First-principles data

DFT-r2SCAN predicts that a Ge–S defect pair (Ge_Si–S_Si) in diamond cubic Si in Fd-3m (total spin moment of 0 μB in the +2 charge state and 1 μB in the +1 charge state) has a mass-weighted displacement ΔQ between the charge states (+2/+1) of 1.64 amu^½ Å and a largest displacement of an atom between the charge states (+2/+1) of 0.13 Å.
HISS predicts that a B–vacancy defect pair (B_Si–V_Si) in zinc-blende SiGe (ordered-alloy cell, N↑ − N↓ equivalent to 1 μB with defect charge -2 and 0 μB with defect charge -3) (remark: the spin is unsure; the same atoms are lower as another defect; the pair isn't bound at some charges) has a mass-weighted displacement ΔQ between the charge states (-2/-3) of 3.30 amu^½ Å and a largest displacement of an atom between the charge states (-2/-3) of 0.27 Å.
HISS gives a substitutional Pd impurity at the In site in bixbyite In2O3 in Ia-3 (on In bonded to 6 O at 2.18 Å on average, magnetization 0 μB per cell at charge +1 and 1 μB per cell at charge 0) a mass-weighted displacement ΔQ between the charge states (+1/0) of 2.28 amu^½ Å and a largest displacement of an atom between the charge states (+1/0) of 0.27 Å.
DFT-HSE06 gives interstitial Ga near a-SiO2 on a-InGaZnO4, model 2 (within amorphous SiO2, 2.3 Å off interface 2, attached to 4 O in charge state q = +3, to 1 O in charge state q = +1) (remark: one site in one model; not converged with the cell's size; its depth differs with its charge; this method missed its lab check; includes rebonding) a mass-weighted displacement ΔQ between the charge states (+3/+1) of 33.9 amu^½ Å.
DFT-HSE06 predicts that interstitial H near the interface of HfO2 on In-terminated InAs(001) (2.1 Å into the InAs from interface 1, the upper cation-terminated (001) face of InAs against HfO2, bonded to 1 As at charge +1, bonded to 1 In at charge -1) (remark: one site in one model; one charge is only metastable; this method missed its lab check; includes rebonding) has a mass-weighted displacement ΔQ between the charge states (+1/-1) of 17.6 amu^½ Å.
HISS predicts that a substitutional Rh impurity at the Hf site in HfZrO4 in Pc (total spin moment of 2 μB in the +1 charge state and 1 μB in the 0 charge state) has a mass-weighted displacement ΔQ between the charge states (+1/0) of 3.06 amu^½ Å and a largest displacement of an atom between the charge states (+1/0) of 0.26 Å.
DFT-HSE06 predicts that a substitutional Ti impurity at the B site in cubic BAs in F-43m (M_tot = 0 μ_B at q = +1, M_tot = 1 μ_B at q = 0, metastable state at q = +1) has a mass-weighted displacement ΔQ between the charge states (+1/0) of 0.58 amu^½ Å and a largest displacement of an atom between the charge states (+1/0) of 0.02 Å.
DFT-r2SCAN gives a Sc–C defect pair (Sc_Si–C_i) in 4H-SiC in P63mc (at the k site of Si, total magnetic moment 0 μ_B for q = -1 and 1 μ_B for q = -2) a mass-weighted displacement ΔQ between the charge states (-1/-2) of 1.08 amu^½ Å and a largest displacement of an atom between the charge states (-1/-2) of 0.11 Å.
DFT-HSE06 gives a substitutional P impurity at the Al site in wurtzite AlN in P63mc (M_tot = 1 μ_B at q = +1, M_tot = 0 μ_B at q = 0, metastable state at q = +1) (remark: one charge is never the lowest (negative U)) a mass-weighted displacement ΔQ between the charge states (+1/0) of 2.60 amu^½ Å and a largest displacement of an atom between the charge states (+1/0) of 0.52 Å.
DFT-HSE06 gives N on O's site near the interface of amorphous Al2O3 on amorphous In3GaZn2O8 (0.2 Å into the amorphous Al2O3 from interface 1, at a site bonded to 3 Al) (remark: one site in one model; not converged with the cell's size; this method missed its lab check; includes rebonding) a mass-weighted displacement ΔQ between the charge states (+2/+1) of 9.4 amu^½ Å.
DFT-HSE06 predicts that interstitial H near the interface of nitrided SiO2 on 4H-SiC(11-20) (0.2 Å into the 4H-SiC from interface 1, bonded to 1 N at charge +1, bonded to 1 Si at charge -1) (remark: one site in one model; this method missed its lab check; includes rebonding) has a mass-weighted displacement ΔQ between the charge states (+1/-1) of 3.8 amu^½ Å.
DD-r²SCAN predicts that a C–N defect pair (C_Ge–N_Ge) in diamond-cubic Ge (M_tot = 0 μ_B at q = -1, M_tot = 1 μ_B at q = -2, metastable state at q = -1) (remark: it has rearranged away from the named sites; one charge is never the lowest (negative U); depends on the cell's size) has a mass-weighted displacement ΔQ between the charge states (-1/-2) of 2.22 amu^½ Å and a largest displacement of an atom between the charge states (-1/-2) of 0.10 Å.